Simulation summary

Task: estimate the r2SCAN+rVV10 result for the reaction SnH4(g) → SnH3* + H* (dissociative adsorption) at two top atoms that face each other across a trough (bare Si and bare Si) on Si(110) surface with its remaining dangling bonds terminated by H (1.25 nm² surface cell).
Answer: zero-point correction to the adsorption energy before reaction 0.01 eV and zero-point correction to the reaction energy (from the separated reactants to the product) 0.08 eV

Q: What does r2SCAN+rVV10 give for the reaction Sn-O-H* + Zr(NMe2)4 → Sn-O-Zr(NMe2)3* + HNMe2 (next cycle's ligand exchange; following O-H* + SnCl4 → O-SnCl3* + HCl and then O-SnCl3* + H2O → O-SnCl2(OH)* + HCl and then O-SnCl2(OH)* + H2O → O-SnCl(OH)2* + HCl and then O-SnCl(OH)2* + H2O → O-Sn(OH)3* + HCl; the grafted Sn is bonded to one O and one OH of the surface) on (101) surface of α-cristobalite SiO2 with 4.9 Q³ silanols per nm² (1.63 nm² supercell) (remark: the starting surface has a lower form)?
A: The zero-point correction to the adsorption energy before reaction is 0.01 eV and the zero-point correction to the reaction energy (from the separated reactants to the separated products) is 0.03 eV.